DFT results

When the Pt$_2$Ag (11-20) surface (P-3m1, trigonal) (12.4 Å thick) is calculated with r2SCAN, the work function is 4.9 eV. When a sheet of GeI2 (P63mc) (4 layers) is calculated with HSEsol, the mean electron mass is 0.21 electron masses. We ran PBEsol on Sr$_2$ZnAsSb (Cmc2$_1$, orthorhombic) and found that its density is 4.985 g/cm³, its mean distance to the nearest neighbour is 2.761 Å, its lattice constant a is 4.400 Å, its lattice constant b is 18.32 Å, its lattice constant c is 7.230 Å and its mean distance from Sb to its 2 nearest neighbours is 2.629 Å. We ran r2SCAN on the (100) surface plane of lithium hexafluoroplatinate(IV) (Li$_2$PtF$_6$) (P4$_2$/mnm, tetragonal) (4.6 Å thick) and found that its electron affinity is 7.1 eV. We ran rev-vdW-DF2 on MoOBr$_4$ (P1, triclinic) (remark: doubtful) and found that its hole mass (harmonic mean over directions) is 0.779 m_e. When the (10-10) surface of NbCr2 (P63/mmc) (12.6 Å film) is calculated with MS0 (remark: doubtful: it includes the strain energy of another functional's geometry), the surface energy is 3.0 J/m². We ran PBEsol on SrMgAg$_5$ (I-4m2, tetragonal) and found that its density of states within about 0.4 eV of the Fermi level is 0.365 states/eV per atom. We ran rVV10 on an isolated sheet of titanium monofluoride (TiF) (R-3m, rhombohedral) (1-layer) and found that its cleavage energy is 0.4 J/m². When AlGeSe (C2/m, monoclinic) is calculated with rVV10, the shear modulus (Hill average) is 20.45 GPa, the Young's modulus (Hill average) is 51.66 GPa and the Poisson's ratio (Hill average) is 0.263. We ran r2SCAN on the $\mathrm{Se_{C}}$ defect in silver carbonate (Ag$_2$CO$_3$) (P2$_1$/m, monoclinic) (1-in-6 replacement) and found that its lattice constant a is 3.391 Å, its lattice constant b is 9.762 Å, its lattice constant c is 4.742 Å, its mean distance from the doped site to its 3 nearest neighbours is 1.709 Å and its change in volume per atom is 4.432 %. When Y$_4$CSe$_2$ (Cmmm, orthorhombic) is calculated with PBEsol, the density of states within about 0.4 eV of the Fermi level is 0.585 states/eV per atom. When the Sc$_6$MnGa$_5$ (001) surface (Immm, orthorhombic) (20.8 Å thick) is calculated with r2SCAN, the work function is 4.0 eV. When a neutral S interstitial in PdSnS4 (C2/m) (36-atom cell, from the pure elements) is calculated with r²SCAN+rVV10, the defect formation energy is 1.6 eV. We ran HSE06 on beta-ruthenium tetraphosphide and found that its onset of strong absorption (10 per μm) is 2.486 eV, its reflectance at 589 nm is 38.61 %, its refractive index at 589 nm is 4.282, its extinction coefficient at 589 nm is 0.015, its refractive index at 193 nm is 2.525 and its extinction coefficient at 193 nm is 3.014. We ran HISS on the $\mathrm{Sn_{Ta}}$ defect in copper(II) tantalate (CuTa$_2$O$_6$) (Immm, orthorhombic) (1-in-8 replacement) and found that its calculated gap between filled and empty levels is 0.000 eV, its net spin moment of the cell is 3 μB and its largest spin moment on one atom is 0.785 μB. We ran HISS on the (110) surface of V4MoMn5 (P4/mmm) (8.1 Å film) and found that its work function is 4.9 eV. We ran HSE06 on a neutral Cd vacancy (next to 2 Se and 2 Te) in Cd6SSe2Te3 (C222) (24-atom cell, from the pure elements) (remark: doubtful: it includes the strain energy of another functional's geometry) and found that its defect formation energy is 3.0 eV. We ran r2SCAN on GaB$_2$As$_2$Sb (Cm, monoclinic) (remark: doubtful: the average over energy may be far from the value at the Fermi level itself, and can even change the other way) and found that its density of states within about 0.4 eV of the Fermi level is 0.083 states/eV per atom. We ran PBEsol on the $\mathrm{Pd_{Au}}$ defect in Be$_{12}$Au (I4/mmm, tetragonal) (1-in-4 replacement) and found that its density of states within about 0.4 eV of the Fermi level is 0.216 states/eV per atom. We ran PBEsol on the (001) surface of Pt5Ni7 (C2/m) (16.4 Å film) and found that its surface energy is 2.5 J/m². When the RbKSe$_5$ (010) surface (Cm, monoclinic) (8.4 Å thick) is calculated with PBEsol, the calculated band gap is 1.0 eV. We ran r²SCAN+SOC on the PtAu$_3$ (110) surface (Pmmm, orthorhombic) (7.0 Å thick) and found that its work function is 5.4 eV. We ran vdW-DF2 on Y substituting for Sc in Sc2HfN2 (R-3m) (1 in 14) (remark: doubtful: it includes the strain energy of another functional's geometry) and found that its substitution energy is 0.5 eV. When the $\mathrm{V_{Ba}}^{0}$ defect in BaPtIrGe$_2$ (I-4m2, tetragonal) (25-atom supercell, referenced to the pure elements) is calculated with HSE06 (remark: doubtful: it includes the strain energy of another functional's geometry), the defect formation energy is 2.5 eV.